Calculated properties

Within r2SCAN+rVV10, Se1 Sr2 Te1 [R-3m] (at 600 K) is found to have a cubic forces at classical thermal displacements percent of harmonic of 26, a four phonon percent of heat carrying phonons scattering of 23 and a tunnelling percent of conductivity of 4.
Al1 In2 P3 [I-4m2] (at 600 K) was studied in r2SCAN, where its cubic forces at classical thermal displacements percent of harmonic equals 23, its four phonon percent of heat carrying phonons scattering equals 20 and its tunnelling percent of conductivity equals 1.
K2CuAs [Cmcm] (at 300 K) was studied in r2SCAN+rVV10, where its cubic forces at classical thermal displacements percent of harmonic equals 26, its four phonon percent of heat carrying phonons scattering equals 17 and its tunnelling percent of conductivity equals 11.
La3 O7 Sb1 [Cmcm] (at 300 K) was studied in r2SCAN, where its cubic forces at classical thermal displacements percent of harmonic equals 14, its four phonon percent of heat carrying phonons scattering equals 17 and its tunnelling percent of conductivity equals 17.